DFT results

rhombohedral AgBiO2 [R-3m, No. 166] | DFT (r2SCAN) | highest Gamma-point phonon wavenumber of the calculated cell 551.4 cm^-1